Computed values

## F-43m phase of ZnSe with In-for-Zn substitution at 6.25% of the Zn positions (doping level 1.4×10²¹ cm⁻³), neutral dopants in a periodic supercell, undoped r2SCAN lattice parameters, without SOC
r²SCAN results
remark: not checked against measurements; its carriers are neither clearly free nor bound
share of the conduction band edge on In: 16 %
spin splitting of the conduction band edge (minority minus majority): 0.158 eV